Simulation summary

With r2SCAN, we obtain for Nb₂V₂N₅ in #12 a formation energy from the elements of -1.16 eV per atom.